Simulation summary

r2SCAN+rVV10 gives Ir<sub>4</sub>InBi<sub>12</sub> (space group #204) a minimum iridium–bismuth bond distance d<sub>min</sub> of 2.72 Å and a minimum indium–bismuth bond distance d<sub>min</sub> of 3.60 Å.

r2SCAN predicts that AgInF<sub>5</sub> (space group #71) has a minimum silver–fluorine bond distance d<sub>min</sub> of 2.02 Å and a minimum indium–fluorine bond distance d<sub>min</sub> of 2.04 Å.

r2SCAN gives LaPt7Sb2P2 (space group I4/mmm) a minimum platinum–phosphorus bond distance d<sub>min</sub> of 2.29 Å, a minimum platinum–antimony bond distance d<sub>min</sub> of 2.68 Å and a minimum lanthanum–platinum bond distance d<sub>min</sub> of 2.81 Å.

r2SCAN gives CoIrP (space group #216) a minimum cobalt–phosphorus bond distance d<sub>min</sub> of 2.32 Å and a minimum iridium–phosphorus bond distance d<sub>min</sub> of 2.32 Å.

r2SCAN predicts that Ca2GaSi3 (space group Imm2) has a d<sub>NN</sub>(Si–Si) of 2.30 Å, a minimum gallium–silicon bond distance d<sub>min</sub> of 2.37 Å and a minimum calcium–silicon bond distance d<sub>min</sub> of 3.07 Å.

r2SCAN+U gives Cs<sub>2</sub>Co<sub>3</sub>F<sub>8</sub> (space group #12) a minimum cobalt–fluorine bond distance d<sub>min</sub> of 2.01 Å and a minimum cesium–fluorine bond distance d<sub>min</sub> of 2.82 Å.

r2SCAN+rVV10 gives TlLaCl4 (space group Pnma) a minimum lanthanum–chlorine bond distance d<sub>min</sub> of 2.89 Å and a minimum thallium–chlorine bond distance d<sub>min</sub> of 3.13 Å.

r2SCAN+U+rVV10 predicts that CuTcCl<sub>6</sub> (space group #12) has a minimum copper–chlorine bond distance d<sub>min</sub> of 2.30 Å and a minimum technetium–chlorine bond distance d<sub>min</sub> of 2.31 Å.

r2SCAN predicts that SrS<sub>2</sub> (space group #140) has a d<sub>NN</sub>(S–S) of 2.11 Å and a minimum strontium–sulfur bond distance d<sub>min</sub> of 3.10 Å.

r2SCAN+U gives K<sub>4</sub>CaMn<sub>3</sub>F<sub>12</sub> (space group #229) a minimum manganese–fluorine bond distance d<sub>min</sub> of 2.06 Å, a minimum calcium–fluorine bond distance d<sub>min</sub> of 2.19 Å and a minimum potassium–fluorine bond distance d<sub>min</sub> of 3.01 Å.

r2SCAN predicts that La2Fe3Ge5 (space group C2/m) has a minimum iron–germanium bond distance d<sub>min</sub> of 2.43 Å and a minimum lanthanum–germanium bond distance d<sub>min</sub> of 3.06 Å.

r2SCAN+rVV10 gives CsKPdS<sub>2</sub> (space group #44) a minimum palladium–sulfur bond distance d<sub>min</sub> of 2.39 Å, a minimum cesium–sulfur bond distance d<sub>min</sub> of 3.37 Å and a minimum potassium–sulfur bond distance d<sub>min</sub> of 3.38 Å.

r2SCAN gives RbHTeOF<sub>4</sub> (space group #15) a minimum hydrogen–oxygen bond distance d<sub>min</sub> of 0.98 Å, a minimum hydrogen–fluorine bond distance d<sub>min</sub> of 1.65 Å, a minimum tellurium–oxygen bond distance d<sub>min</sub> of 1.91 Å, a minimum tellurium–fluorine bond distance d<sub>min</sub> of 1.98 Å and a minimum rubidium–fluorine bond distance d<sub>min</sub> of 2.84 Å.

r2SCAN predicts that MgAu4Ga (space group Cmmm) has a minimum gold–gallium bond distance d<sub>min</sub> of 2.78 Å and a minimum magnesium–gold bond distance d<sub>min</sub> of 2.78 Å.

r2SCAN predicts that Ba2AlTeO6 (space group R-3m) has a minimum aluminum–oxygen bond distance d<sub>min</sub> of 1.81 Å, a minimum tellurium–oxygen bond distance d<sub>min</sub> of 1.92 Å and a minimum barium–oxygen bond distance d<sub>min</sub> of 2.91 Å.

r2SCAN predicts that La3Ir2 (space group R-3) has a minimum lanthanum–iridium bond distance d<sub>min</sub> of 2.92 Å.

r2SCAN gives YScCTe (space group P-6m2) a minimum scandium–carbon bond distance d<sub>min</sub> of 2.46 Å, a minimum yttrium–carbon bond distance d<sub>min</sub> of 2.52 Å, a minimum scandium–tellurium bond distance d<sub>min</sub> of 2.96 Å and a minimum yttrium–tellurium bond distance d<sub>min</sub> of 3.10 Å.

r2SCAN gives La<sub>2</sub>Au<sub>6</sub>Ga (space group #164) a minimum gold–gallium bond distance d<sub>min</sub> of 2.64 Å and a minimum lanthanum–gold bond distance d<sub>min</sub> of 3.19 Å.

r2SCAN predicts that Zr<sub>2</sub>NH<sub>2</sub> (space group #164) has a minimum zirconium–hydrogen bond distance d<sub>min</sub> of 2.07 Å and a minimum zirconium–nitrogen bond distance d<sub>min</sub> of 2.29 Å.

r2SCAN predicts that Ba3MgSn2O9 (space group P-3m1) has a minimum tin–oxygen bond distance d<sub>min</sub> of 2.05 Å, a minimum magnesium–oxygen bond distance d<sub>min</sub> of 2.09 Å and a minimum barium–oxygen bond distance d<sub>min</sub> of 2.91 Å.

r2SCAN predicts that Au6ZnGe2 (space group C2/m) has a minimum gold–germanium bond distance d<sub>min</sub> of 2.65 Å and a minimum gold–zinc bond distance d<sub>min</sub> of 2.71 Å.

r2SCAN+U gives K2MnNb6Cl18 (space group R-3) a minimum niobium–chlorine bond distance d<sub>min</sub> of 2.46 Å, a minimum manganese–chlorine bond distance d<sub>min</sub> of 2.59 Å and a minimum potassium–chlorine bond distance d<sub>min</sub> of 3.46 Å.

r2SCAN+rVV10 gives LiSr<sub>2</sub>PuSe<sub>4</sub> (space group #10) a minimum lithium–selenium bond distance d<sub>min</sub> of 2.90 Å, a minimum plutonium–selenium bond distance d<sub>min</sub> of 2.90 Å and a minimum strontium–selenium bond distance d<sub>min</sub> of 3.07 Å.

r2SCAN+rVV10 gives NaAcSiSe<sub>4</sub> (space group #11) a minimum silicon–selenium bond distance d<sub>min</sub> of 2.23 Å, a minimum sodium–selenium bond distance d<sub>min</sub> of 3.07 Å and a minimum actinium–selenium bond distance d<sub>min</sub> of 3.08 Å.

r2SCAN predicts that Na<sub>2</sub>HfSe<sub>2</sub>S (space group #12) has a minimum hafnium–sulfur bond distance d<sub>min</sub> of 2.56 Å, a minimum hafnium–selenium bond distance d<sub>min</sub> of 2.68 Å, a minimum sodium–sulfur bond distance d<sub>min</sub> of 2.82 Å and a minimum sodium–selenium bond distance d<sub>min</sub> of 2.89 Å.

r2SCAN predicts that Cs<sub>3</sub>RbMg<sub>2</sub>Pb<sub>2</sub> (space group #6) has a minimum magnesium–lead bond distance d<sub>min</sub> of 2.83 Å, a minimum rubidium–lead bond distance d<sub>min</sub> of 4.03 Å, a minimum cesium–lead bond distance d<sub>min</sub> of 4.07 Å, a d<sub>NN</sub>(Cs–Cs) of 4.08 Å and a minimum cesium–rubidium bond distance d<sub>min</sub> of 4.09 Å.

r2SCAN predicts that TaSn2 (space group I4/mcm) has a d<sub>NN</sub>(Ta–Ta) of 2.78 Å and a minimum tantalum–tin bond distance d<sub>min</sub> of 2.96 Å.

r2SCAN predicts that GaPO2S2 (space group C2) has a minimum phosphorus–oxygen bond distance d<sub>min</sub> of 1.54 Å, a minimum gallium–oxygen bond distance d<sub>min</sub> of 1.89 Å and a minimum phosphorus–sulfur bond distance d<sub>min</sub> of 2.05 Å.

r2SCAN gives La<sub>3</sub>Y<sub>2</sub>NbN<sub>6</sub> (space group #12) a minimum niobium–nitrogen bond distance d<sub>min</sub> of 2.22 Å, a minimum yttrium–nitrogen bond distance d<sub>min</sub> of 2.43 Å and a minimum lanthanum–nitrogen bond distance d<sub>min</sub> of 2.54 Å.

r2SCAN gives NbMnPd4 (space group C2/m) a minimum manganese–palladium bond distance d<sub>min</sub> of 2.71 Å and a minimum niobium–palladium bond distance d<sub>min</sub> of 2.77 Å.

r2SCAN gives Sr<sub>3</sub>Ga<sub>2</sub>Si<sub>2</sub> (space group #71) a d<sub>NN</sub>(Ga–Ga) of 2.45 Å, a minimum gallium–silicon bond distance d<sub>min</sub> of 2.49 Å and a minimum strontium–gallium bond distance d<sub>min</sub> of 3.28 Å.

r2SCAN gives Y<sub>2</sub>NiAl<sub>7</sub> (space group #109) a minimum nickel–aluminum bond distance d<sub>min</sub> of 2.30 Å, a d<sub>NN</sub>(Al–Al) of 2.46 Å and a minimum yttrium–aluminum bond distance d<sub>min</sub> of 3.07 Å.